Simulation summary

Q: What does r2SCAN meta-GGA give for a pair made of O on the P site and P on the In site (O_P–P_In) in zinc-blende InP (charge +1, C3v symmetry, local vibrational mode: the highest of 7 found about its light atoms, 2-fold degenerate) (remark: further local modes may be missing)?
A: The fractional contribution of the defect's oxygen atom to the kinetic energy of the mode is 0.93.

Q: What does r2SCAN meta-GGA give for a pair made of Si on the Ga site and a Ga vacancy (Si_Ga–V_Ga) in wurtzite GaN [P6₃mc, hexagonal] (charge -1, C1 symmetry, local vibrational mode: the highest of 6 found about its light atoms, mainly a stretch of N-Si) (remark: the defect has a further local mode, which wasn't calculated)?
A: The normalized kinetic energy distribution (KED) weight in the mode for a neighboring N atom 1.69 Å away from the defect's Si is 0.72, the fractional contribution of the defect's silicon atom to the kinetic energy of the mode is 0.24 and the vibration angle of the defect's Si atom with respect to the c-axis is 68 deg.

Task: estimate the r2SCAN meta-GGA result for a pair made of Al on the Zn site and Li on the Zn site (Al_Zn–Li_Zn) in wurtzite ZnO [P6₃mc, hexagonal] (charge 0, Cs symmetry, local vibrational mode: the 3rd highest of 10, mainly a stretch of O-Al).
Answer: fractional contribution of the defect's aluminum atom to the kinetic energy of the mode 0.35, kinetic energy distribution (KED) fraction for the more strongly contributing of 2 O atoms located 1.80 Å from the defect Al 0.28, mode kinetic energy fraction on O at 1.80 Å from the defect Al atom (lower value of 2 such neighbors) 0.14, normalized kinetic energy distribution (KED) weight in the mode for a neighboring O atom 1.79 Å away from the defect's Al 0.14 and vibration angle of the defect's Al atom with respect to the c-axis 16 deg

Q: What does r2SCAN meta-GGA give for a pair made of Ta on the Hf site and a H interstitial (Ta_Hf–Hᵢ) in HfO₂ [Pca2₁, orthorhombic] (charge -2, C1 symmetry, local vibrational mode: the highest of 3)?
A: The fractional contribution of the defect's hydrogen atom to the kinetic energy of the mode is 0.99.

Q: What does r2SCAN meta-GGA give for a pair made of N on the P site and O on the P site (N_P–O_P) in 3C-GaP (charge +1, Cs symmetry, local vibrational mode: the 2nd highest of 6)?
A: The fractional contribution of the defect's nitrogen atom to the kinetic energy of the mode is 0.89 and the displacement angle θ relative to ⟨110⟩ (defect N) is 0 deg.